Calculations on 2H-tin(IV) sulfide with r2SCAN+D3(BJ) (remark: doubtful: it includes the strain energy of another functional's geometry) yield an energy difference ΔE with respect to the Fd-3m phase of 0.12 meV atom⁻¹.